Simulation summary

DFT-r2SCAN gives InZnSr4 (space group P4/mmm) (-1.2% [001] uniaxial strain) a lowest optical phonon at the zone centre (negative if imaginary) of 34.48 cm⁻¹. DFT-PBEsol gives LiYSTe (space group P3m1) a bulk modulus of 41 GPa. DFT-HSE06 predicts that Zn2Be2Te3S (space group Cm) has a calculated band gap of 2.3 eV. SCAN gives MgSe2 (space group R-3m) (ε_biax = +1.2% in the (0001) plane) an energy relative to the unstrained cell of 1.943 meV/atom and a mean in-plane stress, positive in tension of 1.136 GPa. WC predicts that BiNa2CsBr6 (space group R3) has a volume of 35 Å³/atom. r2SCANh gives BiAlSe3 (space group R3m) a calculated band gap of 1.3 eV. DFT-HSE06 gives Zn4HgSeTe4 (space group Cm) (ε_biax = -0.75% in the (001) plane) a longest distance from Te to its first shell of neighbours of 2.809 Å and a strain normal to the (001) plane of 0.789 %. rVV10 predicts that BiSbTe2Br2 (space group Pm) has a formation energy of -0.6 eV/atom. rVV10 gives Nb4C2SeSTe2 (space group Cm) a lowest optical phonon at the zone centre (negative if imaginary) of 88.10 cm⁻¹. DFT-HSE06 gives Zr3ScCd4 (space group I4mm) a volume of 22 Å³/atom. DFT-HSE06 predicts that WC-type zirconium monotelluride (ε_biax = +0.8% in the (10-10) plane) has an energy relative to the unstrained cell of 1.727 meV/atom and a mean in-plane stress, positive in tension of 1.480 GPa. DFT-r2SCAN predicts that Al2Pt2LuMg (space group P-3m1) has a density of states within about 0.2 eV of the Fermi level of 0.408 states/eV per atom, a Drude plasma energy (mean over directions) of 6.131 eV, a Drude plasma energy (in the basal plane) of 6.265 eV, a Drude plasma energy (along c) of 5.856 eV, a resistivity times mean free path, ρλ (mean over directions) of 10.79 10⁻¹⁶ Ω m² and a resistivity times mean free path, ρλ (in the basal plane) of 10.58 10⁻¹⁶ Ω m². PBE0 predicts that BaSrLaRuO6 (space group R3) (remark: not the ground state) has a bulk modulus of 130 GPa. DFT-PBEsol gives ScBaO3 (space group Pm-3m) a phonon-limited resistivity at 300 K of 48 μΩ cm. rev-vdW-DF2 gives GaPt6Ge (space group I-42m) a calculated band gap of 0.0 eV. DFT-PBEsol predicts that Ru3Al5 (space group P-6m2) has a bulk modulus of 149 GPa. DFT-PBEsol predicts that CaMgCdSb2 (space group Cm) has a hole mass (harmonic mean over directions) of 0.167 m_e, a shear modulus (Hill average) of 25.49 GPa, a Young's modulus (Hill average) of 64.11 GPa, a highest zone-centre vibration of the computed cell of 247.0 cm⁻¹, an energy of mixing from CaMg2Sb2 and CaCd2Sb2 in the P-3m1 structure of -10.11 meV/atom and a Poisson's ratio (Hill average) of 0.258. r2SCAN+D3(BJ) gives PtSn3S6Se2 (space group P3m1) (+2.4% [11-20] uniaxial strain) a lowest optical phonon at the zone centre (negative if imaginary) of 16.24 cm⁻¹. HISS gives Sn4MgSeTe4 (space group I4mm) a calculated smallest direct gap of 0.279 eV. DFT-r2SCAN predicts that MgCd2ZnO4 (space group Imma) has a mean electron effective mass of 0.20 m_e. DFT-r2SCAN predicts that Ga3Bi3Te4Se2 (space group P-1) has a mean distance from Se to its 6 nearest neighbours of 3.025 Å. DFT-PBEsol gives AlGa2P2As (space group P3m1) (ε_biax = +1.2% in the (0001) plane) a volume of 21 Å³/atom. DFT-r2SCAN predicts that Ga2ZnSiN4 (space group I-42m) has a formation energy of -0.8 eV/atom. DFT-PBEsol gives Al5CuLa (space group P4/mmm) a bulk modulus of 77 GPa.